Cd3InGa2Sb3S3 [Cm] was studied in optB88-vdW, where its theoretical band gap equals 0.00 eV.

Within HSE06, delafossite LaCuO2 (biaxially strained by -1.2% in the (0001) plane) is found to have a lowest optical phonon at the zone centre (negative if imaginary) of 117.5 cm⁻¹.